DFT results

formula & symmetry & system & functional & D(E) averaged from about 0.4 eV below to about 0.4 eV above E$_{F}$ [states/eV per atom] & spin polarization near E$_{F}$ [%] & net spin magnetisation per cell [Bohr magnetons] & maximum local spin moment [Bohr magnetons] \\
\hline
Co$_{5}$Pt$_{7}$ & Cm, monoclinic & Ni$_\text{Co}$ (site 4 of 5), 1/15 substitution & GGA-PBEsol & 1.129 & -41.42 & 32.4 & 1.893 \\